Calculated properties

formula & symmetry & case & functional & result \\
\hline
Dy5MoB6O18 & P-1 & (11-1) facet & the study of adsorption in HSE06+D4 (starting from r²SCAN's structures) & adsorption energy of H2O by HSE06+D4 -1.37 eV \\
GdPaHf6O16 & P1 & - & r2SCAN & bulk modulus 167 GPa \\